LaPd2 in P6/mmm, -1% biaxial strain in the (0001) plane / PET-OMat-S (machine-learned potential) / ΔE vs. the undeformed cell 2.389 meV atom⁻¹ / average of the two in-plane principal stresses (tension taken as positive) -1.751 GPa